First-principles data

Ir2Mo(010) (Cmcm), 14.3 Å thick film; PET-OMat-S (machine-learned potential); specific surface energy: 3.05 J m⁻²
double perovskite BiLuO6Sr2(010), 8.9 Å thick film; DFT-PBEsol; specific surface energy: 1.20 J m⁻²
Ag2GaPdY4(10-10) (R-3m), 5.8 Å thick film; DFT-PBEsol; specific surface energy: 1.25 J m⁻²
GaRu3Sc4(10-10) (R-3m), 6.5 Å thick film; rMS-RPBEl (remark: doubtful: it includes the strain energy of another functional's geometry); specific surface energy: 1.97 J m⁻²
C2Hf4N3Nb(110) (I4mm), 4.5 Å thick film; DFT (r2SCAN); specific surface energy: 1.75 J m⁻²
Cu3NiPt2(001) (I4_1/amd), 5.5 Å thick film; optPBE-vdW (remark: doubtful: it includes the strain energy of another functional's geometry); specific surface energy: 1.71 J m⁻²
NiCuAl4 (P-3m1), (10-10) surface, 9.8 Å film; DFT-PBEsol; specific surface energy: 1.23 J m⁻²
MgZr2N3 (Pnma), (001) surface, 9.5 Å film; DFT-PBEsol; specific surface energy: 2.57 J m⁻²